KZn₄SbP₂ [R3̄m, No. 166] by DFT (PBE) → average volume per atom 23 Å³/atom